Computed values

At the HSE06+D3 level, ordered InAs0.875P0.125 [F-43m] shows a calculated band gap with spin-orbit coupling of 0.59 eV, a density of 5.67 g/cm³ and an energy above competing phases of 3 meV/atom.
At the r2SCAN+rVV10 level, As1 K1 Mg1 [P4/nmm] shows a bulk modulus of 32 GPa.
At the r2SCAN+rVV10 level, K2 P2 S6 [Immm] shows a shear modulus of 7 GPa and a Young's modulus of 19 GPa.
At the r²SCAN level, Ca1 Ga1 P1 [Pnma] shows a volume of 21.7 Å³/atom.
According to py-sc-fermi, on r2SCAN's energies with HSE06's band edges, As2 Ge1 Mg1 [I-42d] has a log10 of the dissolved donor atoms per cm³ of 15.7.
According to r2SCAN+rVV10, cubic Laves phase CaPt2 has a shear modulus of 68 GPa and a Young's modulus of 178 GPa.
At the HSE level, TlLaTe4 [P4/nbm] shows a calculated least direct gap of 1.69 eV and a calculated band gap with spin-orbit coupling of 0.70 eV.
At the r²SCAN level, the (30-31) surface of HoY3 [P63/mmc] shows a work function of 3.16 eV.